First-principles data

According to r²SCAN, Lu15W8TcO48 (#1) has a formation enthalpy of -3.2 eV/atom.
According to r2SCAN+rVV10, CsZr12Ge12Sb8Te4 (#139) has a formation enthalpy of -0.8 eV/atom.
According to r²SCAN, silica (SiO2) (#5) has a formation enthalpy of -3.0 eV/atom. In the lab, SiO2 (alpha quartz, P3121) shows a formation enthalpy of -910.7 kJ/mol (single crystal, 298.15 K).
According to r2SCAN+U+rVV10, Ti5Sn3F30 (#1) has a formation enthalpy of -3.2 eV/atom.
According to r2SCAN+rVV10, InSbO2F4 (#14) has a formation enthalpy of -2.3 eV/atom.
At the r²SCAN level, HfMn2Al5 (I4/mmm) shows a formation enthalpy of -0.4 eV/atom.
According to r²SCAN, W4Pt2C3 (#194) has a formation enthalpy of -0.2 eV/atom.
According to r²SCAN, Fe2VAl (#216) has a formation enthalpy of -0.1 eV/atom.
According to HSE06+D3, Cs2Ag2TeS (#51) has a formation enthalpy of -0.7 eV/atom.
At the PBEsol level, Ti3VIr2O (Fd-3m) shows a formation enthalpy of -1.3 eV/atom.
According to r2SCAN+rVV10, CsLiAl4Sb2Te4 (#119) has a formation enthalpy of -0.7 eV/atom.
At the r²SCAN level, MgAlBO4 (P21/m) shows a formation enthalpy of -3.0 eV/atom.
At the r²SCAN level, V2TeO7 (#198) shows a formation enthalpy of -2.0 eV/atom.
At the r²SCAN level, Ca2MgN2 (#36) shows a formation enthalpy of -0.9 eV/atom.
At the r2SCAN+rVV10 level, NaSr3GaSb2Te2 (P21/c) shows a formation enthalpy of -1.3 eV/atom.
According to r²SCAN, Y2Pd6B (Fm-3m) has a formation enthalpy of -0.8 eV/atom.
According to r2SCAN+rVV10, BaLa5Al2O2 (#123) has a formation enthalpy of -1.4 eV/atom.
At the r2SCANh level, scheelite-type calcium tungstate shows a formation enthalpy of -2.9 eV/atom. In the lab, it shows a formation enthalpy of -1645.2 kJ/mol, or -2.8418 eV/atom (single crystal, 298 K).
According to PBEsol, ErRh3Be2 (Imma) has a formation enthalpy of -0.7 eV/atom.
At the r2SCAN+U level, vanadium pentoxide (V2O5) (#9) shows a formation enthalpy of -2.3 eV/atom. Experimentally, V2O5 (Pmmn) has a formation enthalpy of -1552 kJ/mol (298 K).
According to r2SCAN+rVV10, Na7O3(OH) (#36) has a formation enthalpy of -1.4 eV/atom.
According to r²SCAN, CsB4CN3 (#194) has a formation enthalpy of -1.0 eV/atom.
At the r²SCAN level, Mg2ZrNi (#63) shows a formation enthalpy of -0.2 eV/atom.
According to r²SCAN, Zr2FeH5 (#130) has a formation enthalpy of -0.4 eV/atom.
According to r2SCAN+U, LaBiMgGeO6 (#146) has a formation enthalpy of -2.5 eV/atom.
At the r²SCAN level, Mg4Rh7Ge6 (Im-3m) shows a formation enthalpy of -0.6 eV/atom.
According to r²SCAN, Nb6BiTe (#200) has a formation enthalpy of -0.1 eV/atom.
At the r²SCAN level, Ba6Ca5Au4Si2 (#38) (no spin) shows a formation enthalpy of -0.5 eV/atom.
At the r²SCAN level, La17GdO24ICl5 (#1) shows a formation enthalpy of -3.5 eV/atom.
According to r2SCAN+rVV10, YRhO3 (#62) has a formation enthalpy of -2.5 eV/atom.
According to r²SCAN, Li47TcO23N (#6) has a formation enthalpy of -1.7 eV/atom.
According to r²SCAN, CsKPd (Pnma) has a formation enthalpy of 0.0 eV/atom.